Calculated properties

tetragonal As2 O7 V2 (I4₁md, tetragonal) by r2SCAN+U -> theoretical band gap 2.39 eV